First-principles data

[HSE06] PdSnF₆ (R-3m, #166): formation energy = -1.67 eV/atom
[LAK] VFeRhPt (Pmmm, #47) (remark: doubtful): formation energy = -0.49 eV/atom